[ωB97M-V//r2SCAN+rVV10 with a CCSD(T) cluster correction] amorphous SiO2 with 4.1 OH groups per square nanometer, reaction O-H* + SiHCl3 → O-SiHCl2* + HCl (first ligand exchange), 1.45 nm² cell (remark: not checked against measurements; one patch of a glass that a learned potential made): precursor-state adsorption energy before reaction (negative = bound) = -0.66 eV, reaction energy ΔE, separated reactants → separated products = -0.38 eV, ΔE_rxn from the separated reactants to the adsorbed products, prior to desorption = -0.67 eV, E_des (product) = 0.29 eV